First-principles data

Task: estimate the r²SCAN result for a Bi-for-W substitution (next to 5 S and 1 Te) in a sheet of ordered WS1.5Te0.5 (1 in 12) (remark: doubtful).
Answer: ionization potential (IP) 5.61 eV

Q: What does LDA give for BeCdO2(110) (space group I-42d, no. 122) (9.8 Å film)?
A: The ionization potential (IP) is 6.20 eV.

Task: estimate the AM05 result for C2CoLa(010) (space group Cc, no. 9) (8.1 Å film).
Answer: ionization potential (IP) 2.59 eV

Q: What does LDA give for CdHg3Se5Zn(010) (space group Imm2, no. 44) (8.5 Å film)?
A: The ionization potential (IP) is 5.48 eV.

Task: estimate the HISS+SOC result for chalcopyrite Ga0.5Al0.5As(110) (10.0 Å film).
Answer: ionization potential (IP) 5.83 eV

Task: estimate the r²SCAN result for Cd3S2Te2Zn(11-20) (space group P3m1, no. 156) (8.5 Å film).
Answer: ionization potential (IP) 5.84 eV

Task: estimate the WC result for Sb2Zn3(100) (space group P-1, no. 2) (12.7 Å film).
Answer: ionization potential (IP) 4.34 eV

Task: estimate the GGA-PBEsol result for CsO2Tl(11-20) (space group R-3m, no. 166) (7.1 Å film).
Answer: ionization potential (IP) 4.25 eV